Within r²SCAN on r²SCAN+rVV10 geometries, wurtzite GaN with F replacing N at the 180° domain wall on (10-10) (IDB* zigzag wall, q = +2, 99 Å² of wall per defect, wall kept planar as it moves) (remark: not checked against measurements) is found to have a domain-wall motion barrier without the defect, for the same wall area of 3.418 eV.
Within r²SCAN on r²SCAN+rVV10 geometries, a vacancy on the O sublattice at the 180° ferroelectric domain wall on (100) in polar orthorhombic (Pca2₁) HfO₂ (with the tetragonal pattern reversed and the polar layers in register, charge +2, defect at (0.25, 0.25, 0.25) of the non-polar parent's cell, 4-fold O site, one defect per 51 Å² of wall, wall moving with oxygen crossing the cation plane) (remark: not checked against measurements) is found to have a domain-wall motion barrier without the defect, for the same wall area of 0.090 eV.